Simulation summary

B6N5P [No. 8], +2.4% isotropic strain within the (001) plane by PBE -> mh* (harmonic average over directions) 0.369 m_e, strain energy per atom 16.93 meV per atom, direction-averaged in-plane stress σip (positive for tension) 16.06 GPa
ordered SnS1.75Se0.25 [No. 160], +3.6% isotropic strain within the (0001) plane by PW91 (remark: doubtful) -> mh* (harmonic average over directions) 0.765 m_e
Mg2Zn3O5 [R-3m] by LDA -> mh* (harmonic average over directions) 1.216 m_e
GeSi2N4 [R3m], -2.4% uniaxial strain along [1-100] by PBE (remark: doubtful) -> mh* (harmonic average over directions) 0.814 m_e, strain energy per atom 9.095 meV per atom
SnSi2CO8 [No. 5] by LDA -> mh* (harmonic average over directions) 3.305 m_e
Li2MgSb2O7 [No. 139], under an applied pressure of 12 GPa by PBE -> mh* (harmonic average over directions) 1.458 m_e
ordered W0.25Mo0.75Te2 [No. 25], -0.8% isotropic strain within the (010) plane by r2SCAN+rVV10 -> mh* (harmonic average over directions) 0.641 m_e
AlB5N6 [No. 155], (0001) biaxial strain, ε∥ = +2%, ε⊥ = 0 by GFN1-xTB (tight binding) -> mh* (harmonic average over directions) 1.460 m_e, strain energy per atom 21.27 meV per atom, direction-averaged in-plane stress σip (positive for tension) 15.76 GPa
Mg2Hg3Te5 [Imm2], +1.5% shear strain between [100] and [010] by PBEsol -> mh* (harmonic average over directions) 0.104 m_e, strain energy per atom 0.183 meV per atom, shear stress 0.115 GPa
MgCd2ZnS4 [No. 156] by mBJ -> mh* (harmonic average over directions) 0.802 m_e
MnLa2Se2Te2, free-standing 2D crystal by LDA -> mh* (harmonic average over directions) 0.434 m_e, highest spin moment of any atom 4.368 μ_B
ordered Zr0.25Ti0.75O2 [No. 65], +4.5% shear deformation between [100] and [010] by RPBE -> mh* (harmonic average over directions) 3.590 m_e, strain energy per atom 2.796 meV per atom, shear stress 1.807 GPa
HfZrGe2O8 [No. 12], constrained to the HfZrTi2O8 lattice by vdW-DF2 -> mh* (harmonic average over directions) 1.159 m_e
ZrSn3C4 [No. 215], uniaxially strained by +1.5% along [001] by PBEsol (remark: doubtful) -> mh* (harmonic average over directions) 0.713 m_e
Na2TaNbO6 [Pmm2] by WC (remark: doubtful) -> mh* (harmonic average over directions) 1.579 m_e
In3GaSe2S2 [No. 156], +3% isotropic strain within the (0001) plane by PBE+D3(BJ) (remark: doubtful: the gap is so narrow that the bands may be inverted) -> mh* (harmonic average over directions) 0.283 m_e
Sc2InGaO6 [No. 1], P1 chemical order, 57% hetero-pairs by r2SCAN -> mh* (harmonic average over directions) 2.613 m_e
LiSrZrNbO6 [No. 216] by PBEsol (remark: doubtful) -> mh* (harmonic average over directions) 1.474 m_e
InAlBN3 [No. 156] by PBE -> mh* (harmonic average over directions) 0.562 m_e
SnGeTe2, sheet, +4% biaxial strain in its plane by GLLB-SC -> mh* (harmonic average over directions) 0.220 m_e
AgAuF4 (silver tetrafluoroaurate) [No. 140] by GLLB-SC -> mh* (harmonic average over directions) 2.350 m_e
Rb2SbNbO6 [No. 225] by r2SCAN (remark: doubtful) -> mh* (harmonic average over directions) 1.346 m_e
GaBNP [No. 187], -1% isotropic strain within the (0001) plane by PBE+D3(BJ) -> mh* (harmonic average over directions) 0.224 m_e, strain energy per atom 5.555 meV per atom, direction-averaged in-plane stress σip (positive for tension) -5.796 GPa
ordered Cd0.8Hg0.2S [No. 44], +3% isotropic strain within the (001) plane by LDA -> mh* (harmonic average over directions) 0.137 m_e, strain energy per atom 6.389 meV per atom, direction-averaged in-plane stress σip (positive for tension) 1.376 GPa